DFT results

compound & space group & functional & result \\
\hline
Cs3CuO3 & P-1 & DFT (r2SCAN) & bulk modulus 30 GPa \\
monoclinic LiMg$_2$Sc$_2$AsS$_4$ & C2/m & r2SCAN+rVV10 & density 3.15 g/cm³; cohesive energy 4.65 eV/atom \\